gaseous nPrOH, name: 1-propanol by binary-encounter-Bethe (BEB) theory on G0W0 levels//ωB97X-D3(BJ) (remark: this method missed its lab check) → maximum total EI cross section 10.8 Å²
gaseous Mo(OH)2, name: dihydroxomolybdenum by binary-encounter-Bethe (BEB) theory on G0W0 levels//ωB97X-D3(BJ) (remark: not checked against measurements) → maximum total EI cross section 10.3 Å², electron energy at the peak of the ionisation cross section 78 eV
gaseous Zr(NMe2)(OH)2, name: (dimethylamido)dihydroxozirconium by binary-encounter-Bethe (BEB) theory on G0W0 levels//ωB97X-D3(BJ) (remark: not checked against measurements) → maximum total EI cross section 18.6 Å², electron energy at the peak of the ionisation cross section 74 eV
gaseous AlCl2(OMe), name: dichloro(methoxo)aluminium by binary-encounter-Bethe (BEB) theory on G0W0 levels//ωB97X-D3(BJ) (remark: this method missed its lab check) → maximum total EI cross section 13.7 Å²